Simulation summary

When Co on C's site in 4H-SiC (P63mc) (4H polytype, quasi-cubic (k) C site, charge +1, Co relaxed off the site, like an interstitial beside a vacancy, no free-carrier scattering, 1e20 defects/cm³, averaged over directions) is calculated with r²SCAN + T-matrix and Boltzmann transport (remark: this method missed its lab check on dopants that give free carriers; the defect's scattering is probably a little low), the reduction of the lattice thermal conductivity at 300 K is 69 % and the added thermal resistivity at 300 K is 5.1 m K/kW.

When As replacing N (AsN) in zinc-blende boron nitride (defects of charge +2 at 1 × 10²⁰ cm⁻³, no scattering by free electrons or holes) is calculated with HSE06 (partly with r²SCAN force constants) + T-matrix and Boltzmann transport (remark: the same calculation in r2SCAN missed its lab check on dopants that give free carriers; the defect's scattering is probably a little low; rough, as its electronic state depends on the k-points; the force constants are rough), the reduction of the lattice thermal conductivity at 300 K is 70 % and the added thermal resistivity at 300 K is 2.6 m K/kW.